Calculated properties

[PBEsol on r2SCAN+rVV10 geometries] isolated slab of 6 cation layers cleaved from bulk Fm-3m fluorite CeO2 parallel to (111), 1 Zr (on Ce) per 102 Å² 1×2 cell, clean faces, dopants at the film centre (remark: not checked against measurements): solution energy (taking up monoclinic ZrO2 and giving off fluorite CeO2) = 0.590 eV per Zr, magnitude of the dopant-induced change in the vacuum potential step across the slab = 0.00 eV
[r2SCAN on r2SCAN+rVV10 geometries] slab model of the orthorhombic Pca21 HfO2 (100) surface (free-standing, 6 cation layers), c is the polar axis, 1×2 in-plane supercell, bare, 1 Zr on Hf sites per 51 Å² cell, in the film's middle layers (remark: not checked against measurements): solution energy (taking up monoclinic ZrO2 and giving off monoclinic HfO2) = -0.022 eV per Zr, magnitude of the dopant-induced change in the vacuum potential step across the slab = 0.03 eV